Simulation summary

- decomposition of surface-bound MoOCl4 to surface-bound MoOCl3 and Cl on Mo(110) with 6.2 coadsorbed O atoms per nm², 1.12 nm² cell: harmonic transition-state theory on optB88-vdW//rev-vdW-DF2 (remark: the same calculation in rev-vdW-DF2 missed its lab check on clean surfaces' barriers; no saddle, as the path falls straight to the products; may be too fast, as any rise to the separated fragments isn't counted) log10 of the reaction probability per collision from the gas (300 °C, if the layer doesn't block it) 0.0
- reaction Ru(C6H6)(chd)* → Ru(cyclo[CCHCHCHCHCH])(chd)* + H* on Ru(0001) precovered with 10.1 H per nm², 1.59 nm² cell, chd: 1,3-cyclohexadiene: harmonic transition-state theory on RPBE//rev-vdW-DF2 (remark: the search may have missed a lower arrangement of the layer; any barrier to entering the layer is left out; may be too fast, as any rise to the separated fragments isn't counted) log10 of the reaction probability per collision from the gas (300 °C, if the layer doesn't block it) -12.7